Computed values

AlB2-type VB2 [P6/mmm, No. 191] by DFT (PBEsol) → elastic constant C13 134.9 GPa, elastic constant C33 510.3 GPa, elastic constant C44 242.2 GPa, Poisson's ratio (Hill average) 0.168, longitudinal speed of sound in a polycrystal 11.06 km/s, transverse speed of sound in a polycrystal 6.987 km/s
CaLaZn [I4mm, No. 107] by vdW-DF-cx → elastic constant C13 26.68 GPa, elastic constant C33 57.30 GPa, elastic constant C44 29.12 GPa, Poisson's ratio (Hill average) 0.225, longitudinal speed of sound in a polycrystal 3.805 km/s, transverse speed of sound in a polycrystal 2.266 km/s